First-principles data

r2SCAN run on ScNi2Si2 [I4/mmm] finished: room-temperature resistivity = 16.0 μΩ cm
r2SCAN run on Sm2NiAs2 [P63/mmc] finished: room-temperature resistivity = 58.8 μΩ cm
r2SCAN run on LaPtAl4 [Cmcm] finished: room-temperature resistivity = 25.8 μΩ cm
r2SCAN run on Hf2CuSi4 [Cmcm] finished: room-temperature resistivity = 24.3 μΩ cm